Simulation summary

DFT-r2SCAN predicts that Zr$_4$CuGe (space group I422) has a colour CIELAB (L*) of 77, a colour CIELAB (a*) of 2, a colour CIELAB (b*) of 2 and a colour CIELAB (C*) of 3.

r2SCAN+rVV10 predicts that Cs$_2$(N$_3$)I (space group P4/mbm) has a bulk modulus of 18 GPa.

r2SCAN+rVV10 shifted to the HSE06 gap gives C$_7$H$_{10}$N$_2$O$_2$ (space group P$\bar{1}$) a refractive index at long wavelengths of 1.65, an electronic permittivity of 2.72, a refractive index at 589 nm of 1.67, a birefringence at long wavelengths of 0.202, a birefringence at 589 nm of 0.216 and a Abbe number of 51.

DFT-r2SCAN predicts that Mg$_5$(BO$_3$)$_3$F (space group Pnma) has a mean electron effective mass of 0.48 electron masses.

r2SCAN+rVV10 predicts that CsCuTe$_3$ (space group C2/c) has a quadrupole coupling size (Cu) of 30.8 MHz and a highest NQR line (Cu) of 15.9 MHz.

DFT-r2SCAN predicts that CaZrZn$_{17}$ (space group R3m) has an elastic constant (C11) of 177 GPa, an elastic constant (C12) of 59.7 GPa, an elastic constant (C13) of 48.5 GPa, an elastic constant (C33) of 190 GPa, an elastic constant (C44) of 59.5 GPa and an elastic constant (C14) of -2.8 GPa.

DFT-r2SCAN predicts that ScZrSe2 (space group Imm2) (remark: metallic, and in good metals electrons carry most of the heat) has a bulk over shear modulus of 1.53, a longitudinal sound speed of 5.70 km/s, a transverse sound speed of 3.37 km/s, a mean sound speed of 3.73 km/s, a Debye temperature of 407 K and a minimum lattice thermal conductivity of 0.93 W/(m K).

DFT-r2SCAN predicts that TaNbPt2 (space group Cmmm) has a formation energy of -0.70 eV per atom.